AlVO4 (aluminium orthovanadate) (space group Cmcm) by revTPSS (remark: doubtful) → average electron effective mass 2.28 m₀